* KrF3 (space group P21/c): rVV10 GH 6.61 GPa, VRH-averaged elastic modulus E 17.41 GPa, Voigt-Reuss-Hill Poisson ratio ν_VRH 0.318
* MnSTe (space group F-43m): r2SCAN GH 35.57 GPa, VRH-averaged elastic modulus E 90.69 GPa, single-crystal elastic constant C11 103.3 GPa, single-crystal elastic constant C12 49.03 GPa, single-crystal elastic constant C44 42.64 GPa, Voigt-Reuss-Hill Poisson ratio ν_VRH 0.275
* BiAgRbCs (space group P21/m): MACE-MPA-0 (machine-learned potential) GH 6.88 GPa, VRH-averaged elastic modulus E 17.77 GPa, Voigt-Reuss-Hill Poisson ratio ν_VRH 0.291, aggregate compressional wave velocity VP 2.115 km/s, transverse wave speed cT in a polycrystalline solid 1.149 km/s, θD from elastic constants 109.2 K
* PtKH3 (space group P63/mmc): PBEsol GH 16.55 GPa, VRH-averaged elastic modulus E 42.39 GPa, single-crystal elastic constant C11 36.01 GPa, single-crystal elastic constant C12 14.06 GPa, single-crystal elastic constant C13 6.02 GPa, single-crystal elastic constant C33 242.7 GPa
* Pt5Au (space group P4/mmm): EAM (force field) GH 47.47 GPa, VRH-averaged elastic modulus E 133.5 GPa, single-crystal elastic constant C11 338.7 GPa, single-crystal elastic constant C12 195.7 GPa, single-crystal elastic constant C13 209.4 GPa, single-crystal elastic constant C33 248.8 GPa
* K2Mg2SbBi (space group P4mm): PET-OMAD-S (machine-learned potential) GH 13.31 GPa, VRH-averaged elastic modulus E 32.88 GPa, single-crystal elastic constant C11 45.30 GPa, single-crystal elastic constant C12 8.82 GPa, single-crystal elastic constant C13 11.62 GPa, single-crystal elastic constant C33 33.06 GPa
* PbBaO2 (space group P4/mmm), constrained to the BaCaO2 lattice: PBEsol GH 43.98 GPa, VRH-averaged elastic modulus E 117.7 GPa, single-crystal elastic constant C11 174.1 GPa, single-crystal elastic constant C12 121.6 GPa, single-crystal elastic constant C13 68.16 GPa
* Ga7CdBa2 (space group P-4m2): PET-OMat-S (machine-learned potential) GH 26.01 GPa, VRH-averaged elastic modulus E 64.93 GPa, single-crystal elastic constant C11 70.70 GPa, single-crystal elastic constant C12 24.89 GPa, single-crystal elastic constant C13 30.30 GPa, single-crystal elastic constant C33 74.92 GPa
* W4Ti5 (space group P-3m1): PET-OMat-S (machine-learned potential) GH 30.98 GPa, VRH-averaged elastic modulus E 87.23 GPa, single-crystal elastic constant C11 203.0 GPa, single-crystal elastic constant C12 133.2 GPa, single-crystal elastic constant C13 136.0 GPa, single-crystal elastic constant C33 202.6 GPa
* Co2Cr4CAs (space group P-3m1): PET-OMat-S (machine-learned potential) GH 58.04 GPa, VRH-averaged elastic modulus E 158.4 GPa, single-crystal elastic constant C11 257.8 GPa, single-crystal elastic constant C12 177.0 GPa, single-crystal elastic constant C13 130.2 GPa, single-crystal elastic constant C33 369.9 GPa
* AuPd5P (space group P4/mmm): PET-MAD-S 1.6 (machine-learned potential) GH 49.48 GPa, VRH-averaged elastic modulus E 134.6 GPa, single-crystal elastic constant C11 218.5 GPa, single-crystal elastic constant C12 147.0 GPa, single-crystal elastic constant C13 115.2 GPa, single-crystal elastic constant C33 253.1 GPa
* Hg6S4SeTe (space group P3m1): PET-OMat-S (machine-learned potential) GH 14.38 GPa, VRH-averaged elastic modulus E 38.81 GPa, single-crystal elastic constant C11 61.65 GPa, single-crystal elastic constant C12 35.53 GPa, single-crystal elastic constant C13 28.55 GPa, single-crystal elastic constant C33 79.20 GPa
* AlGa3TeSe3 (space group P3m1): PET-OMAD-S+D3(BJ) (machine-learned potential) GH 21.16 GPa, VRH-averaged elastic modulus E 53.35 GPa, single-crystal elastic constant C11 88.15 GPa, single-crystal elastic constant C12 26.83 GPa, single-crystal elastic constant C13 15.64 GPa, single-crystal elastic constant C33 54.35 GPa
* BiIn3Cu2 (space group Fmm2): PET-OMat-S (machine-learned potential) GH 12.83 GPa, VRH-averaged elastic modulus E 35.54 GPa, Voigt-Reuss-Hill Poisson ratio ν_VRH 0.386, aggregate compressional wave velocity VP 2.808 km/s, transverse wave speed cT in a polycrystalline solid 1.212 km/s, θD from elastic constants 146.4 K
* SnSr3S4 (space group Pm-3m): PET-MAD-S 1.6 (machine-learned potential) GH 32.63 GPa, VRH-averaged elastic modulus E 81.28 GPa, single-crystal elastic constant C11 120.9 GPa, single-crystal elastic constant C12 19.34 GPa, single-crystal elastic constant C44 24.09 GPa, Voigt-Reuss-Hill Poisson ratio ν_VRH 0.245
* Al8Sb7As (space group Fmm2): PET-OMAD-S+D3(BJ) (machine-learned potential) GH 28.94 GPa, VRH-averaged elastic modulus E 74.13 GPa, Voigt-Reuss-Hill Poisson ratio ν_VRH 0.281, HV (empirical estimate) 4.369 GPa, aggregate compressional wave velocity VP 4.681 km/s, transverse wave speed cT in a polycrystalline solid 2.584 km/s